DFT results

Q: What does ωB97X-D3(BJ) give for gaseous PH(NEtMe)2 (name: bis(ethylmethylamino)phosphine)?
A: The P–H interatomic distance (central atom to ligand) is 1.418 angstrom, the P–N interatomic distance (central atom to ligand) is 1.699 angstrom, the hydrogen–phosphorus–nitrogen angle is 95 deg and the N–P–N valence angle is 112 deg.